Computed values

| compound | case | functional | remark | base-10 logarithm of the uptake rate on Mo(110) relative to SiOCH at 250 °C | base-10 logarithm of the uptake rate on Mo(110) relative to SiOCH at 350 °C |
|---|---|---|---|---|---|
| clean Mo(110) vs. SiOCH modelled as methylated a-SiO₂ with 2.8 Si-CH₃/nm² and 1.4 OH/nm² | initial uptake of bis(ethylcyclopentadienyl)ruthenium after the inhibitor acetylacetone (enol) (100 Pa; a layer with a one-molecule gap in each cell wherever it stays), partial pressure of the precursor: 10 Pa | transition-state theory on r2SCAN+rVV10 (no better than guessing on published processes) | this method missed its lab check on sticking probabilities; first steps on ideal surfaces, not a film's selectivity; one patch of a glass that a learned potential made; the slab may have a lower form; this approach missed its lab check on selectivity; uptake on Mo(110) may be too high; uptake on SiOCH may be too high | 8.0 | 5.9 |